First-principles data

| Compound | Space group | Case | Theory | Remark | Result |
|---|---|---|---|---|---|
| Zn3STe2 | #156 | +1% uniaxial strain along [1-100], other dimensions held | PBEsol+D3 | - | electron band mass 0.11 m_e |
| SrLiBi | #187 | - | HSE06 hybrid DFT | - | theoretical minimum direct energy gap 0.935 eV; hole effective mass m_h* harmonically averaged over directions 0.339 m_e; arithmetic mean of the Voigt and Reuss shear moduli 21.53 GPa; aggregate Young's modulus Y (VRH) 52.21 GPa; elastic modulus C11 72.29 GPa; elastic modulus C12 16.80 GPa |
| W7Ge | I4/mmm | - | DFT (PBEsol) | - | density of states within about 0.2 eV of the Fermi energy 0.524 states/eV per atom |
| Cd2SO4 | #13 | - | HSEsol | - | theoretical bandgap energy 2.54 eV |
| Pb3ZnSe2Te2 | #166 | - | LAK | doubtful: it includes the strain energy of another functional's geometry | enthalpy of formation -0.42 eV per atom |
| InSb3S2Te4 | #6 | +2% biaxial strain in the (001) plane | rev-vdW-DF2 | doubtful: the gap is so narrow that the bands may be crossed or inverted | theoretical minimum direct energy gap 0.573 eV |
| Sc4SiO8 | #12 | - | MACE-MPA-0 (machine-learned potential) | - | volume 11.7 Å3/atom |
| chalcopyrite cadmium germanium arsenide | #122 | - | r2SCAN meta-GGA | - | volume 25.3 Å3/atom |
| VTi2Si3C6 | #156 | at 2 GPa | HSE06 hybrid DFT | - | density of states within about 0.4 eV of the Fermi energy 0.179 states/eV per atom |
| CrMn2Pd | #225 | - | PET-OMat-S (machine-learned potential) | doubtful: the cell is unstable against strain in DFT | bulk modulus B_0 130 GPa |
| Co4Pd3Fe2 | #12 | - | PET-OMat-S (machine-learned potential) | without LO-TO splitting | highest-frequency Γ mode without LO–TO splitting 237 cm⁻¹ |
| C18H10Cl2O2Se2 | #2 | - | HSE06+D3(BJ) | doubtful | hole effective mass m_h* harmonically averaged over directions 5.471 m_e |